Calculations on rhombohedral BiVO3 (R3c, #161) (on the lattice of BiNiO3) with DFT-PBEsol yield a D(E) averaged from about 0.2 eV below to about 0.2 eV above EF of 0.619 states/eV per atom, a spin polarization around the Fermi energy of 92.10 % and a largest single-site spin moment (m_max) of 1.712 Bohr magnetons. With DFT-PBEsol, we obtain for tetragonal BaMgCu (P4/nmm, #129) a D(E) averaged from about 0.2 eV below to about 0.2 eV above EF of 0.755 states/eV per atom. With DFT-r2SCAN, we obtain for BeCu4S5 (R3m) (+1% biaxial strain in the (11-20) plane) a D(E) averaged from about 0.2 eV below to about 0.2 eV above EF of 0.637 states/eV per atom, an E(ε) − E(0) of 1.308 meV/atom and an average in-plane normal stress (+ tensile, − compressive) of 1.370 GPa. With DFT-r2SCAN, we obtain for tetragonal Ti2Nb2MoNi (P4mm, #99) (+3% biaxial strain in the (110) plane, other dimensions held) a D(E) averaged from about 0.2 eV below to about 0.2 eV above EF of 1.037 states/eV per atom, an E(ε) − E(0) of 29.11 meV/atom and an average in-plane normal stress (+ tensile, − compressive) of 9.192 GPa. With HSEsol, we obtain for rhombohedral Ir3Co4 (R3m, #160) (-1% uniaxial strain along [1-100]) a D(E) averaged from about 0.2 eV below to about 0.2 eV above EF of 0.391 states/eV per atom, a spin polarization around the Fermi energy of -5.39 % and a largest single-site spin moment (m_max) of 2.202 Bohr magnetons. Calculations on orthorhombic NbV2CrN4 (Cmmm, #65) with DFT-PBEsol yield a D(E) averaged from about 0.2 eV below to about 0.2 eV above EF of 0.815 states/eV per atom, a spin polarization around the Fermi energy of 6.26 % and a largest single-site spin moment (m_max) of 1.872 Bohr magnetons. Calculations on tetragonal Sc2FeAl4Ga2 (I4/mmm, #139) with DFT-HSE06 yield a D(E) averaged from about 0.2 eV below to about 0.2 eV above EF of 0.332 states/eV per atom, a VRH shear modulus G of 54.49 GPa, a Young's modulus E in the Hill approximation of 137.2 GPa, a C11 of 175.2 GPa, a C12 of 58.71 GPa and a C13 of 49.34 GPa. Calculations on hexagonal FeSe (P63/mmc, #194) with DFT-HSE06 (remark: not the ground state) yield a D(E) averaged from about 0.2 eV below to about 0.2 eV above EF of 0.290 states/eV per atom, a spin polarization around the Fermi energy of 13.26 % and a largest single-site spin moment (m_max) of 3.240 Bohr magnetons. With DFT-r2SCAN, we obtain for orthorhombic GeSi6C (Amm2, #38) a D(E) averaged from about 0.2 eV below to about 0.2 eV above EF of 0.066 states/eV per atom. Calculations on orthorhombic Ni5Si3 (Cmmm, #65) with DFT-r2SCAN yield a D(E) averaged from about 0.2 eV below to about 0.2 eV above EF of 0.419 states/eV per atom. With r2SCAN+rVV10, we obtain for monoclinic TiV6Mn2 (C2/m, #12) a D(E) averaged from about 0.2 eV below to about 0.2 eV above EF of 0.941 states/eV per atom. With DFT (LDA), we obtain for tetragonal Zr8Mo (I4/mmm, #139) a D(E) averaged from about 0.2 eV below to about 0.2 eV above EF of 1.508 states/eV per atom.